| Compound | Symmetry | Theory | Remark | Result |
|---|---|---|---|---|
| thallium telluride (Tl2Te5) | C2/m | DFT (PBEsol) | doubtful | c 5.412 Å |
| B2PSb | R3m | PET-OMAD-S (machine-learned potential) | - | G_VRH 92.04 GPa; Hill Young's modulus EH 222.8 GPa; C11 257.0 GPa; C12 67.80 GPa; C13 52.00 GPa; C33 296.7 GPa |